DFT results

According to LAK on r2SCAN geometries, a Zn atom (bonded to 4 O; 3.18 Å from the defect) at interstitial H (charge -1; as a hydroxyl; nearest metals Ga at 2.5 Å, Zn at 2.5 Å, Ga at 2.9 Å, Zn at 2.9 Å and Zn at 3.2 Å) in a-InGaZnO<sub>4</sub> at a low density of 4.75 g/cm³ (remark: such values missed their lab check; a learned potential made the glass; metals trap two of the electrons, and in HSE06 such forms are almost never as stable as charge +1; includes a lasting rearrangement of the glass) has a quadrupole coupling C_Q of ⁶⁷Zn of 36.5 MHz.